Benchmark for CsSnS3 (P-1)

Density: calculated: r2SCAN+rVV10 3.83 g/cm³; HSE06 hybrid DFT 3.477 g/cm³; rev-vdW-DF2 3.81 g/cm³; r2SCAN meta-GGA 3.56 g/cm³; DFT (PBEsol) 3.705 g/cm³ | lab: 3.78 g/cm³ (triclinic, single crystal, calculated from X-ray cell)
Band gap: calculated: r2SCAN+rVV10+SOC 2.18 eV; DD-r2SCANH with spin-orbit coupling 3.61 eV; DD-RSH-CAM 3.63 eV; TASK 2.46 eV; DFT-LDA 1.54 eV; PBE0 3.55 eV; SCAN+rVV10 2.06 eV; HISS 3.38 eV; DFT (PBEsol) 1.70 eV; rev-vdW-DF2 1.53 eV; r2SCAN meta-GGA 2.11 eV; HSE06 hybrid DFT 2.72 eV; r2SCAN+rVV10 2.01 eV | lab: 2.44 eV (triclinic)